First-principles data

Within r2SCAN+rVV10 + transition-state theory with a kT/h prefactor, a regular Ga-O bond near the interface of Al2O3 on GaN(0001) (0.1 Å into the amorphous Al2O3 from interface 1, the Ga face, (0001), of GaN against Al2O3, total charge 0, reaction: Ga-O + H2 → Ga-H + H-O) (remark: one path at one site in one model; not checked against measurements) is found to have a log10 of the ZPE-corrected forward rate constant in s⁻¹ at 125 °C of 2.3 and a log10 of the ZPE-corrected forward rate constant in s⁻¹ at 400 °C of 6.9. the gas-phase reaction ZnH(NiPr2) → Zn + HNiPr2 was studied in ωB97M(2)//PBE0-D3(BJ) (remark: not checked against measurements), where its ΔH^‡(298 K), single step equals 270.9 kJ mol⁻¹. Within r2SCAN+rVV10, one Na atom on free-standing monolayer 1H-WSe2 with two neighbouring empty Se columns (remark: not checked against measurements; leaving the opening costs more) is found to have a penetration barrier through the sheet from the landing site of 1.31 eV. O on C's site next to interstitial H in 4H-SiC (P63mc) (in its lowest form at each charge) was studied in hybrid DFT (HSE06) (remark: not checked against measurements), where its ΔE^f (q = +1, EF = Ev, hydrostatic, ΔV/V0 = -1.5%) equals 74 meV, its ΔE^f (q = +1, EF = Ev, hydrostatic, ΔV/V0 = +1.5%) equals -75 meV, its change in defect formation energy at -2% biaxial strain in the (001) plane for charge state +1, with the Fermi level at the VBM equals 249 meV, its E_form(ε = -1%) − E_form(ε = 0), uniaxial σ ∥ [100], q = +1, EF = EV, lowest-energy orientation equals 38 meV and its E_form(ε = +1%) − E_form(ε = 0), uniaxial σ ∥ [100], q = +1, EF = EV, lowest-energy orientation equals -113 meV. CHCHCHCHCH(ads) → CHCHCHCHC(ads) + H(ads) on the Co(0001) surface was studied in rev-vdW-DF2 (remark: this method missed its lab check), where its forward barrier Ea,fwd, referenced to the adsorbed reactant equals 0.32 eV. Within DFT (r2SCAN), a N-for-As substitution in gallium arsenide (lowest formation energy configuration for each q) is found to have a relaxation volume in charge state 0 of -29.3 Å3, a dE_f/dε for biaxial strain in the (001) plane, tension positive, q = 0 of 151 meV/% and a formation energy change per unit tensile strain under [110] uniaxial stress, defect charge 0 of 74 meV/%. Within DFT (r2SCAN), N on Al's site in wurtzite AlN (P63mc) (net spin 0 μB at charge +2 and 1 μB at charge +1) (remark: such energies were too low in their lab check) is found to have a vertical emission energy for radiative capture of an electron by the defect in charge state +2 of 2.03 eV and a vertical valence-band-to-defect transition energy, initial charge +2 of 2.88 eV. The reaction Ru(tmm)(CO)3 → Ru(tmm)(CO)2* + CO* (Ru(tmm)(CO)3 = tricarbonyl(trimethylenemethane)ruthenium) at a full inhibitor layer of 1-hexyne (bound by BuCCH → C6H9* + ½ H2; 6.1 per nm²) on clean Cu(111) surface (in-plane cell area 1.48 nm², pressure of the gas 10 Pa) was studied in transition-state theory on optB88-vdW//r2SCAN+rVV10 (remark: not checked against measurements; a surface atom is drawn up, over an unknown barrier; from a constrained structure, not a true saddle; its electronic state is in doubt; the final products' energy is unknown; with estimated vibrations), where its log10 of the net turnover frequency in s⁻¹ at 150 °C, neglecting competing reactions equals -35.1, its log10 of the net turnover frequency in s⁻¹ at 250 °C, neglecting competing reactions equals -28.5 and its log10 of the net turnover frequency in s⁻¹ at 350 °C, neglecting competing reactions equals -24.0. Within transition-state theory on optB88-vdW//r2SCAN+rVV10, the reaction C4H12NOSi* + H* → C4H13NOSi at a full inhibitor layer of bis(dimethylamino)dimethylsilane (bound by SiMe2(NMe2)2 + H* → SiC4H12N* + C2H7N; 2.3 per nm²) on hydroxylated m-ZrO2(-111) with 4.5 bridging OH/nm² (1.33 nm² surface unit cell) (remark: r2SCAN+rVV10 missed its lab check on layers' densities and losses) is found to have a log10 of the net turnover frequency in s⁻¹ at 150 °C, neglecting competing reactions of -7.7, a log10 of the net turnover frequency in s⁻¹ at 250 °C, neglecting competing reactions of -2.3, a log10 of the net turnover frequency in s⁻¹ at 350 °C, neglecting competing reactions of 1.4 and a log10 of the net turnover frequency in s⁻¹ at 450 °C, neglecting competing reactions of 4.0. Within DFT (r2SCAN), Rh on Re's site at the I2 stacking fault on (0001) in Re (P63/mmc) (remark: this method missed its lab check) is found to have a change in fault energy per 1% of sites, estimated for a dilute random solid solution of 14.6 mJ/m². Within RPBE//rev-vdW-DF2, SiH4(a) + I(a) → SiH3(a) + HI(a) on Mo3Si(110) (Si-terminated) (remark: not checked against measurements) is found to have a ΔE of reaction with adsorbates at infinite separation of 1.12 eV. Within ωB97M-V/SMD//B3LYP-D4, aqueous-phase Si–Br bond breaking induced by the HF2⁻ ion in SiH2(SiH3)–Br (model cluster for halogen-etched silicon) (associative pathway, 3 additional explicit waters, etchant concentration 1 mol/L) (remark: this method missed its lab check; the change with temperature is unreliable; rough, as its top isn't a saddle) is found to have a Gibbs energy of activation at 80 °C taken as the largest increase from the reactants or any preceding minimum of 40.1 kJ mol⁻¹ and a log₁₀(k_TST/s⁻¹) per bond (80 °C, [etchant] = 1 M) of 6.9. Within HSE06 (relaxed in HSE06), F on O's site in amorphous In-Ga-Zn oxide (In:Ga:Zn = 1:4:1) (at an O site originally bonded to Ga at 1.81 Å, Ga at 1.87 Å, Zn at 1.94 Å) (remark: a learned potential made the glass; not checked against measurements; one site in one model) is found to have a (+1/-1) charge transition level below the CBM of -0.49 eV. the gas-phase dissociative ionization e⁻ + Ru(OH)3 → Ru(OH)2 + OH⁺ + 2 e⁻ was studied in CCSD(T)//ωB97X-D3(BJ) (remark: not checked against measurements; a large triples correction), where its thermochemical threshold at 0 K equals 15.94 eV. An In atom (bonded to 5 O; 3.85 Å from the defect) at an O vacancy holding one H (charge +1; as H on metal; the missing O was bonded to 2 Ga and 1 Zn; nearest metals Ga at 1.8 Å, Ga at 2.1 Å, Zn at 2.7 Å, In at 3.6 Å and In at 3.9 Å) in a-InGaZnO4 at a low density of 5.24 g/cm³ was studied in DFT (r2SCAN) (remark: not checked against measurements; a learned potential made the glass; without the cell's charged background, about 0.2 eV higher per unit of positive charge; with the core hole its sign may differ), where its In 1s binding energy shift in the initial-state approximation, relative to the In mean in the pristine film equals 0.23 eV and its initial-state ΔBE(In 1s) vs. the same atom without the defect equals 0.34 eV. A Zn vacancy in zinc oxide (lowest formation energy configuration for each q) was studied in DD-r2SCAN (remark: not checked against measurements), where its lowest principal value of the elastic dipole tensor for q = -2, EF = E_VBM (positive = expansive) equals 0.8 eV, its elastic dipole P_mid (intermediate eigenvalue, positive for outward expansion of the crystal), charge -2, EF = VBM equals 1.6 eV and its P1 in the -2 charge state for EF = Ev (elastic dipole principal values ordered P1 ≥ P2 ≥ P3, positive for dilatation of the crystal) equals 1.6 eV. Within BEEF-vdW on rescaled rev-vdW-DF2 geometries, indiffusion of atomic hydrogen at the cobalt/silicon-terminated CoSi2(110) surface (H areal density 1.2 nm⁻², initial state: most stable surface site, final state: most stable subsurface site no deeper than 2.15 Å) (remark: not checked against measurements) is found to have an overall energy barrier without zero-point correction of 1.09 eV. Within DFT (PBEsol), wurtzite AlN with Sc on 37.5% of the cation sites (stress-free, one quasi-random Al30Sc18N48 cell, single domain) is found to have a piezoelectric coefficient e33 of 2.81 C/m2, a piezoelectric coefficient e31 of -0.79 C/m2, a piezoelectric coefficient e15 of -0.24 C/m2 and a piezoelectric modulus e31,f of a laterally clamped film of -3.07 C/m2. Within DFT (r2SCAN), an O atom (bonded to 4 In; 3.07 Å from the defect) at interstitial H (charge -1; as a hydroxyl; nearest metals In at 2.3 Å, In at 2.7 Å, Zn at 2.8 Å, In at 2.8 Å and Zn at 3.0 Å) in amorphous In-Zn oxide (In:Zn = 1:1) (remark: such values missed their lab check; a learned potential made the glass; it may ionize in a larger cell; metals trap two of the electrons, and in HSE06 such forms are almost never as stable as charge +1; includes a lasting rearrangement of the glass) is found to have an oxygen-17 quadrupolar coupling C_Q of -2.09 MHz and an asymmetry parameter η of the electric field gradient tensor of 0.76. a free-standing (010) film of 4 cation layers cut from monoclinic (P21/c) HfO2 (bare) was studied in r2SCAN+rVV10 (remark: not checked against measurements; it may have no barrier to the lower form; only metastable), where its surface stress f along the 5.09 Å cell axis (f > 0 for tension) equals 0.39 N/m, its surface stress component perpendicular to the 5.09 Å axis (positive in tension) equals 2.87 N/m and its absolute off-diagonal component of the surface stress tensor, with one axis along the 5.09 Å cell edge equals 2.89 N/m. An O atom (bonded to 3 Ga; to 4 Ga without the defect; 3.07 Å from the defect) at interstitial H (charge +1; as a hydroxyl; nearest metals Ga at 2.2 Å, Ga at 2.3 Å, Ga at 2.6 Å, Ga at 2.9 Å and Ga at 2.9 Å) in amorphous Ga2O3 was studied in DFT (r2SCAN) (remark: not checked against measurements; a learned potential made the glass; includes a lasting rearrangement of the glass; without the cell's charged background, about 0.2 eV higher per unit of positive charge; with the core hole its sign may differ), where its O 1s binding energy shift in the initial-state approximation, relative to the O mean in the pristine film equals 0.52 eV and its initial-state ΔBE(O 1s) vs. the same atom without the defect equals 0.49 eV. Within DFT (r2SCAN), amorphous gallium zinc oxide (2:1 Ga:Zn) with one O replaced by N (at the oxygen site whose three bonds to gallium measured 1.86, 1.92 and 2.02 Å before defect formation) (remark: a learned potential made the glass; not checked against measurements, and a related check on crystals missed; the RPA puts such levels lower in energy; one site in one model; includes a lasting rearrangement of the glass) is found to have a (+1/-1) charge transition level below the CBM of 1.26 eV. Within RPBE on rescaled r2SCAN geometries, a freestanding 1.12 nm thick membrane with (110) surface orientation, made of molybdenum (Im-3m, No. 229) (slab of 5 atomic layers, ordered N adlayer (7.1 atoms/nm²) on the top surface, 300 K, transport along [001]) (remark: not checked against measurements) is found to have a G_ball/W of 11.9 G₀/nm, an area-normalized ballistic conductance of 0.819 ×10¹⁵ S/m², a specific ballistic conductance (G/A) divided by its bulk value of 0.657, a conductivity ratio σ/σ_bulk assuming equal, constant relaxation times of 0.461 and a G_bal/G_bal,clean along the same crystal direction of 0.600. Within r2SCAN + a Boltzmann size-effect model, YCu2Si2 (I4/mmm, No. 139) ((110) single crystal, in-plane transport perpendicular to [1-10], fully diffuse surface scattering (p = 0)) (remark: not checked against measurements; its bulk resistivity comes from a calculation that missed its lab check) is found to have a square-wire resistivity at 295 K and 5 nm linewidth of 36.2 μΩ-cm, a square-wire resistivity at 295 K and 10 nm linewidth of 23.1 μΩ-cm and a square-wire resistivity at 295 K and 20 nm linewidth of 16.2 μΩ-cm. The reaction Hacac → acac* + H* (by O-H scission; Hacac = acetylacetone (enol)) on model ruthenium native oxide, disordered RuO2 on Ru(0001), OH density 3.8 per nm² (1.57 nm² surface unit cell) was studied in r2SCAN+rVV10 (remark: one patch of a glass that a learned potential made), where its bond distance of the new H-O bond in the final state equals 1.02 Å. Within r2SCAN on r2SCAN+rVV10 geometries, an O atom (in CO; bonded to C) of reacted W(CO)6 (split into C5O5W (on Si) and CO (on Si)) on pristine p(2×2)-reconstructed Si(100) with buckled dimers (adsorbed at an areal density of 0.85/nm²) (remark: other products may be lower; less sure, as electrons probably drifted into a level that the hole pulls down) is found to have an O Bader charge (core-hole state, incl. hole charge) of -0.69 e and an adsorbate Bader electron gain in the core-hole state (overstates charge transfer) of 0.78. Within DFT (r2SCAN), off-center substitutional C at the Re site in Re2Al (I4/mmm, No. 139) (remark: not checked against measurements) is found to have a defect formation energy relative to the lowest-energy C site at the Re-rich limit where a native defect becomes spontaneous of 1.62 eV, a defect formation energy relative to the lowest-energy C site at the Al-rich limit where a native defect becomes spontaneous of 0.71 eV and a formation energy relative to the most stable C site, at the midpoint of the chemical potential range of 1.17 eV. A Mg-for-Sn substitution in tetragonal rutile tin dioxide (charge +1, spin 3/2, about Cs symmetry, nucleus: Sn with 6 O at 2.06 to 2.10 Å, 4.26 Å from the atom with the most spin, mean of 2 alike) was studied in hybrid DFT (HSE06) (remark: a lower, rearranged state exists; the ground state is unsure; the isotropic part lacks core polarization), where its Fermi contact term of the ¹¹⁹Sn hyperfine interaction equals 6.86 MHz and its anisotropic ¹¹⁹Sn hyperfine coupling constant b (A∥ = a + 2b) equals -0.37 MHz. the reaction AlH2(dmap)* → AlH2* + dmap* on Al-terminated θ-CuAl2(001) (dmap: 1-dimethylamino-2-propoxide) was studied in RPBE//rev-vdW-DF2 (remark: this method puts whole depositions too far uphill), where its ΔE of reaction with adsorbates at infinite separation equals 0.46 eV. Within r2SCAN-D4//ωB97X-D3(BJ), the gas-phase ion-pair formation e⁻ + C2F5CH=CH2 → C2F5⁻ + C2H3⁺ + e⁻ (parent molecule: 3,3,4,4,4-pentafluoro-1-butene) (remark: not checked against measurements) is found to have a thermochemical threshold at 0 K of 11.29 eV. Within DFT (r2SCAN), O_i in a-In-Ga-Zn-O (In:Ga:Zn = 1:3:2) (site of a peroxide dumbbell at defect charge 0, one O lying 1.89 Å from Ga and 2.13 Å from In, its partner 1.93 Å from Ga and 2.55 Å from In) (remark: a learned potential made the glass; not checked against measurements, and a related check on crystals missed; a single hole may be bound too weakly; one site in one model) is found to have a (0/-1) charge transition level below the CBM of 0.78 eV, a (-1/-2) charge transition level below the CBM of 1.35 eV, a (0/-1) charge transition level above the VBM of 0.81 eV and a (-1/-2) charge transition level above the VBM of 0.24 eV. the gas-phase reaction ScCl3(OMe2) → ScCl3 + Me2O was studied in a collision-limit estimate on PBE0-D3(BJ) (remark: not checked against measurements), where its upper bound on log10(k∞/s⁻¹) at 200 °C equals 2.2, its upper bound on log10(k∞/s⁻¹) at 300 °C equals 4.9 and its upper bound on log10(k∞/s⁻¹) at 400 °C equals 6.7.